Ca3Co2O5 (space group Pmn21) by r2SCAN+U → formation energy from the elements -2.45 eV per atom